Computed values

amorphous InGaZnO4, O atom (of a hydroxyl; neighbours Zn at 2.04 Å (which has 4 O), Zn at 2.09 Å (5 O), In at 2.15 Å (6 O); H at 0.987 Å; 0.99 Å from the defect) at interstitial H (charge +1; as a hydroxyl; nearest metals Zn at 2.4 Å, Zn at 2.5 Å, Zn at 2.6 Å, In at 2.7 Å and Zn at 2.9 Å) by r²SCAN with half a core hole (remark: such values missed their lab check; a learned potential made the glass; includes a lasting rearrangement of the glass) → E$_{onset}$(with defect) − E$_{onset}$(without defect) for the same atom's O K-edge absorption 2.15 eV, O K-edge absorption centroid shift relative to the same atom without the defect 1.33 eV